Within r2SCAN+rVV10 shifted to the HSE06 gap, KInNbCl₆ in P3̄1c is found to have a computed offset of the absorption onset above the band gap of 0.12 eV, a photon energy hν at the 10 per micron onset of direct absorption of 1.33 eV, a linear absorption coefficient (direct transitions, 589 nm) of 0.00 per μm and a theoretical maximum power conversion efficiency of a 0.5 μm thick solar cell from direct absorption of 20.5 %.

TlGaUBr₆ in P3̄1c was studied in r2SCAN+U shifted to the HSE06 gap, where its computed offset of the absorption onset above the band gap equals 0.41 eV, its photon energy hν at the 10 per micron onset of direct absorption equals 4.58 eV, its linear absorption coefficient (direct transitions, 589 nm) equals 0.00 per μm and its theoretical maximum power conversion efficiency of a 0.5 μm thick solar cell from direct absorption equals 8.0 %.